Simulation summary

According to r2SCAN+U with independent particles and r2SCAN+U's gap, Fe$_6$O$_7$ in P2$_1$/c (gap: own, wavelength: 589, thickness: 30) has a spread of the onset of absorption between polarisations of 0.32 eV, an absorption coefficient at 589 nm of 0.85 per μm, a limiting solar efficiency of a film 30 nm thick of 7.6 % and an electronic permittivity by independent particles of 6.14.
At the r2SCAN with independent particles and HSE06's gap level, Li$_2$In$_4$Se$_4$S in P$\bar{3}$m1 shows a spread of the onset of absorption between polarisations of 1.00 eV, an electronic permittivity by independent particles of 6.94, a limiting solar efficiency of a film 500 nm thick of 16.2 % and an absorption coefficient at 589 nm of 3.83 per μm.
According to r2SCAN with independent particles and HSE06's gap, Pb4Zr3TiO12 in Pm (gap: HSE06, wavelength: 589, thickness: 500) has a spread of the onset of absorption between polarisations of 0.04 eV, an absorption coefficient at 589 nm of 0.00 per μm, a limiting solar efficiency of a film 500 nm thick of 0.0 %, an electronic permittivity by independent particles of 5.39 and a Abbe number of 22.1.
At the r2SCAN with independent particles and G0W0's gap level, In3O3F2 in C2/m (gap: G0W0, wavelength: 589, thickness: 500) shows a spread of the onset of absorption between polarisations of 0.48 eV, an absorption coefficient at 589 nm of 0.00 per μm, a limiting solar efficiency of a film 500 nm thick of 0.0 %, an electronic permittivity by independent particles of 3.04 and a Abbe number of 28.2.
According to r2SCAN with independent particles and HSE06's gap, WTe$_2$ in P6$_3$/mmc has a spread of the onset of absorption between polarisations of 0.15 eV, an electronic permittivity by independent particles of 15.84, a limiting solar efficiency of a film 500 nm thick of 19.2 % and an absorption coefficient at 589 nm of 25.37 per μm.
At the r2SCAN+rVV10 with independent particles and HSE06's gap level, ThMo6Se8 in R-3 (gap: HSE06, wavelength: 1550, thickness: 500) shows a spread of the onset of absorption between polarisations of 0.10 eV, an absorption coefficient at 1550 nm of 0.00 per μm, a limiting solar efficiency of a film 500 nm thick of 27.1 % and an electronic permittivity by independent particles of 15.66.
According to r2SCAN+U with independent particles and HSE06's gap, Fe$_5$O$_6$ in P2$_1$ (gap: HSE06, wavelength: 589, thickness: 30) has a spread of the onset of absorption between polarisations of 0.00 eV, an absorption coefficient at 589 nm of 18.99 per μm, a limiting solar efficiency of a film 30 nm thick of 12.4 % and an electronic permittivity by independent particles of 5.96.
At the r2SCAN with independent particles and HSE06's gap level, Ba$_3$ZrSnO$_6$ in R$\bar{3}$c shows a spread of the onset of absorption between polarisations of 1.34 eV, an electronic permittivity by independent particles of 4.74, a limiting solar efficiency of a film 500 nm thick of 16.4 % and an absorption coefficient at 589 nm of 0.00 per μm.
At the r2SCAN+rVV10 with independent particles and HSE06's gap level, Al$_5$Nb$_3$O$_{12}$ in Cmcm shows a spread of the onset of absorption between polarisations of 2.66 eV, an electronic permittivity by independent particles of 5.88, a limiting solar efficiency of a film 500 nm thick of 17.6 % and an absorption coefficient at 589 nm of 0.19 per μm.
At the r2SCAN with independent particles and r2SCANh's gap level, ordered In$_{0.4}$Al$_{0.6}$As in Imm2 (gap: own, wavelength: 1550, thickness: 500) shows a spread of the onset of absorption between polarisations of 0.18 eV, an absorption coefficient at 1550 nm of 0.00 per μm, a limiting solar efficiency of a film 500 nm thick of 20.4 % and an electronic permittivity by independent particles of 8.79.
According to r2SCAN with independent particles and HSE06's gap, HfO$_2$ in Pnma (gap: HSE06, wavelength: 589, thickness: 500) has a spread of the onset of absorption between polarisations of 0.12 eV, an absorption coefficient at 589 nm of 0.00 per μm, a limiting solar efficiency of a film 500 nm thick of 0.0 %, an electronic permittivity by independent particles of 3.68 and a Abbe number of 46.3. In the lab, HfO2 (phase not stated) shows an electronic permittivity of 4 (refractive index squared).
At the r2SCAN+U with independent particles and r2SCAN+U's gap level, LiTiWO$_4$ in P4$_1$22 shows a spread of the onset of absorption between polarisations of 0.00 eV, an electronic permittivity by independent particles of 5.91, an absorption coefficient at 589 nm of 31.98 per μm and a limiting solar efficiency of a film 30 nm thick of 16.0 %.